Simulation summary

c-silicon, substitutional Zn complexed with the Fe interstitial, charge -1, spin 3/2, about C3v symmetry, nucleus: Si with 4 Si at 2.34 to 2.36 Å, 4.8 Å from the atom with the most spin, mean of 3 alike by HSE (remark: the isotropic part lacks core polarization) → isotropic HFCC of ²⁹Si 2.89 MHz, b(²⁹Si) (A∥ = a + 2b) -0.39 MHz